Calculated properties

[r2SCAN+rVV10] yttrium nickelate (YNiO₃) [#62]: density ρ = 6.24 g cm⁻³, formation energy with respect to competing phases = -68 meV per atom, energy of cohesion = 6.15 eV per atom
[r2SCAN+rVV10] Ca6 I10 Pt1 [#2]: E_form = -1.63 eV per atom
[DFT (PBE)] Al3 Rh2 Sm1 [#191] (remark: 4f moments left out): net spin moment = 0.00 μ_B/atom
[hybrid DFT (HSE06)] Ba1 Pd1 S6 [#84]: calculated band gap = 1.56 eV
[r2SCAN+D4] B2 H2 S3 [#2]: E_form = -0.30 eV per atom
[DFT (r2SCAN)] Co2 V1 Zn1 [#225]: largest atomic magnetic moment = 1.35 μ_B, magnetisation μ0M = 0.00 T, magnitude of the spin polarization at the Fermi level = 0.0 %
[DFT (r2SCAN)] Ba2MgInBi4 [Cm]: E_form = -0.67 eV per atom
[DFT (r2SCAN)] In1 Pt1 Sn1 [#216]: bulk modulus K = 108 GPa
[DFT (r2SCAN)] Hf1 Ta1 W4 [#216]: mean atomic volume = 17.7 Å^3/atom
[DFT (r2SCAN)] TiVCo4Ge2 [P4/mmm]: density ρ = 8.31 g cm⁻³, formation energy with respect to competing phases = 15 meV per atom, energy of cohesion = 4.88 eV per atom, density of states at the Fermi level = 0.29 per eV per atom
[DFT (r2SCAN)] Al1 La2 Si2 [#71]: density ρ = 5.08 g cm⁻³, formation energy with respect to competing phases = 88 meV per atom, energy of cohesion = 4.84 eV per atom, density of states at the Fermi level = 0.73 per eV per atom
[DFT (r2SCAN)] Ca4 Fe4 O11 [#6]: calculated band gap = 0.87 eV